Calculated properties

Formula & Symmetry & Method & Remark & Direction-averaged hole mass m$_{h}$ (harmonic mean) [mₑ] \\
\hline
In$_{3}$Al$_{2}$As$_{4}$Sb & Cm & optB88-vdW & doubtful: the gap is so narrow that the bands may be inverted & 0.062 \\
disilicon dinitride oxide & Cmc2$_{1}$ & DFT (PBEsol) & - & 2.328 \\